First-principles data

Calculations on RbKPuCl6 [P-31c] with r²SCAN+rVV10 yield a site moments (Pu) of 3.85 μB.
With r²SCAN+rVV10, we obtain for K$_4$CrNp$_3$S$_8$ [#166] a site moments (Cr) of 3.27 μB and a site moments (Np) of 3.55 μB.
Calculations on Cs$_2$MnCr$_3$F$_{12}$ [#166] with r²SCAN+U yield a site moments (Mn) of -4.26 μB and a site moments (Cr) of 2.67 μB.
Calculations on NaLi4Cu3F12 [Im-3] with r2SCAN meta-GGA yield a site moments (Cu) of 0.52 μB and a site moments (F) of 0.04 μB.
Calculations on MgNi4Ag [F-43m] with r2SCAN meta-GGA yield a site moments (Ni) of 0.48 μB.
Calculations on Pd$_5$PtAg$_4$ [#123] with r2SCAN meta-GGA yield a site moments (Pt) of 0.38 μB.
Calculations on NbMn3Rh4 [P4/mmm] with r2SCAN meta-GGA yield a site moments (Nb) of -0.10 μB and a site moments (Rh) of 0.58 μB.
With r²SCAN+rVV10, we obtain for NiSe4 [P21/c] a site moments (Ni) of 0.46 μB.
Calculations on K$_2$VBr$_4$ [#65] with r²SCAN+U+rVV10 yield a site moments (V) of 2.62 μB.
Calculations on FeAgGa [#129] with r2SCAN meta-GGA yield a site moments (Fe) of 2.55 μB and a site moments (Ga) of -0.05 μB.
With r²SCAN+U+rVV10, we obtain for NaMnI$_4$ [#12] a site moments (Mn) of 4.36 μB.
Calculations on CuGa$_3$Cr$_8$Se$_{16}$ [#115] with r2SCAN meta-GGA yield a site moments (Cu) of -0.09 μB.